Computed values

N at the Σ5 (210)[001] symmetric tilt grain boundary in fcc Ag, one solute atom per 0.75 nm²
functional: r²SCAN
remark: not checked against measurements
surface binding energy of the solute relative to an interstitial site in bulk Ag, negative for binding, at the most stable site on either fracture surface: -0.53 eV